## BeSiSb2 (space group I-42d)
PBEsol, with HSE06's band energies results
momentum relaxation time of electrons: 140 fs
electron mobility from full matrix elements, along the best axis: 740 cm²/(V s)
size of the Seebeck coefficient with 10¹⁸ electrons per cm³, by that model: 350 μV/K
electrons' density-of-states mass on HSE06's bands: 0.55 mₑ
acoustic phonons' share of the holes' resistance, to the nearest 5%: 30 %
momentum relaxation time of holes: 260 fs

## Sr3AlO4F (space group I4/mcm, No. 140)
HSE06 hybrid DFT results
theoretical least direct gap: 6.30 eV